According to GGA-PBEsol, the band of the O-H stretch of weakly hydrogen-bonded OH bonded to Si (the lower in wavenumber of 2 such; one mode per cell) at the reacting site after the step O-H* + MoOCl4 → O-MoOCl3* + HCl on α-cristobalite SiO2(101) with 4.9 single silanols per nm² (1.6 nm² cell) (remark: the product may have lower forms) has a ⟨d⟩ of the stretching bonds of 0.985 angstrom.
At the GGA-PBEsol level, the band of the antisymmetric Mo-Cl stretch of Cl bonded to Mo (the lower in wavenumber of 2 such; one mode per cell) at the reacting site after the step Si-H* + MoCl5 → Si-MoCl4* + HCl on H-terminated Si(100)-(2×1) (one H per dimer atom) (1.2 nm² cell) (remark: the product may have lower forms) shows a ⟨d⟩ of the stretching bonds of 2.289 angstrom.